Computed values

1. tantalum(V) nitride (Ta$_{3}$N$_{5}$) (space group Cmcm), Zn$_{\mathrm{i}}$ center: DD-RSH-CAM nearest-neighbour Zn–N distance, charge state +2 2.19 Å
2. alpha-silicon nitride (space group P31c), Zn$_{\mathrm{Si}}$ center, substitutional on Wyckoff letter c (multiplicity 6), nitrogen coordination number 4, mean neighbour distance 1.73 Å: DD-RSH-CAM (remark: this charge state isn't settled) nearest-neighbour Zn–N distance, charge state -4 1.92 Å, Zn off-site displacement, q = -4 0.05 Å
3. Al$_{7}$ScN$_{8}$ (space group Cm), Zn$_{\mathrm{Sc}}$ center, chemically ordered alloy: DD-RSH-CAM (remark: this charge state isn't settled) nearest-neighbour Zn–N distance, charge state +3 1.85 Å, Zn off-site displacement, q = +3 0.46 Å, nearest-neighbour Zn–N distance, charge state +1 1.91 Å, Zn off-site displacement, q = +1 0.12 Å
4. aluminum nitride (AlN), Zn$_{\mathrm{i}}$ center: HSE06 nearest-neighbour Zn–N distance, charge state +2 1.88 Å, nearest-neighbour Zn–N distance, charge state 0 1.90 Å, nearest-neighbour Zn–N distance, charge state -1 1.84 Å
5. gallium nitride (GaN), Zn$_{\mathrm{Ga}}$ center: HSE06 nearest-neighbour Zn–N distance, charge state 0 1.99 Å, Zn off-site displacement, q = 0 0.06 Å
6. Si2CN4 (space group Aea2), interstitial Zn: HSE06 (remark: this charge state isn't settled) nearest-neighbour Zn–N distance, charge state +2 2.05 Å, nearest-neighbour Zn–C distance, charge state 0 2.68 Å, nearest-neighbour Zn–C distance, charge state -2 1.94 Å, nearest-neighbour Zn–C distance, charge state -3 1.95 Å